| Formula | System | Method | Remark | Result |
|---|---|---|---|---|
| amorphous Si2N2O with NH2, OH and NH at 1.7, 3.4 and 3.4 per nm² respectively | recoil ejection of Si(OH) from the surface, Si(OH) launched outward along the surface normal with 21.47 eV, all its atoms at one velocity, 1 Si-O and 2 Si-N surface bonds, Si 2.26 Å below the highest atom, 1.18 nm² cell at 0 K, single run, the outgoing fragment being the kicked atoms with any ligands still hanging on, minus any that broke away | r2SCAN molecular dynamics | a learned potential made the glass | decelerating force on the departing fragment at 67.68 fs 2.38 eV/Å; decelerating force on the departing fragment at 87.48 fs 0.10 eV/Å; decelerating force on the departing fragment at 105.2 fs 2.27 eV/Å; decelerating force on the departing fragment at 126.77 fs 2.48 eV/Å |
| rearranged form of amorphous Si3N4 with NH2 and NH, then modified (added HF: 6.9 per nm²) | recoil ejection of SiF2(NH2)(NH3) from the surface, kick along the outward normal to the group fragment of 1 Si, 2 F, 2 N and 5 H as a whole, which has 1 Si-N bond to the surface and whose Si lies 1.24 Å below the highest atom, 1.16 nm² cell at 0 K, one trajectory after a recoil of 7.98 eV, the departing fragment being the kicked atoms with any ligands that hung on them, less any that have broken away | r2SCAN molecular dynamics | may be off, as the trajectory didn't conserve energy well; a learned potential made the glass | decelerating force on the departing fragment at 13.3 fs 4.19 eV/Å; decelerating force on the departing fragment at 29.8 fs 4.17 eV/Å; decelerating force on the departing fragment at 49.3 fs 3.83 eV/Å; decelerating force on the departing fragment at 79.3 fs 2.43 eV/Å; decelerating force on the departing fragment at 147.06 fs 0.18 eV/Å; decelerating force on the departing fragment at 243.02 fs 0.14 eV/Å |
| amorphous HfO2 with 6.7 OH per nm² | recoil ejection of Hf from the surface, kick along the outward normal to the Hf atom, which has 7 Hf-O bonds to the surface and lies 4.27 Å below the highest atom, 1.19 nm² cell at 0 K, one trajectory after a recoil of 27.55 eV, the departing fragment being the kicked atoms with any ligands that hung on them, less any that have broken away | r2SCAN molecular dynamics | a learned potential made the glass | decelerating force on the departing fragment at 79.3 fs 9.28 eV/Å; decelerating force on the departing fragment at 97.3 fs 6.94 eV/Å; decelerating force on the departing fragment at 119.8 fs 1.14 eV/Å; decelerating force on the departing fragment at 145.3 fs 0.20 eV/Å; decelerating force on the departing fragment at 172.3 fs -1.83 eV/Å; decelerating force on the departing fragment at 196.3 fs 0.38 eV/Å |
| fluorinated (001) surface of monoclinic ZrO2 with 7.5 bridging F per nm² | recoil ejection of Zr from the surface, kick along the outward normal to the Zr atom, which has 4 Zr-O and 2 Zr-F bonds to the surface and lies 1.14 Å below the highest atom, 1.07 nm² cell at 0 K, one trajectory after a recoil of 13.94 eV, the departing fragment being the kicked atoms with any ligands that hung on them, less any that have broken away | r2SCAN molecular dynamics | - | decelerating force on the departing fragment at 141.26 fs 2.88 eV/Å; decelerating force on the departing fragment at 186.18 fs 2.36 eV/Å; decelerating force on the departing fragment at 235.54 fs -0.44 eV/Å |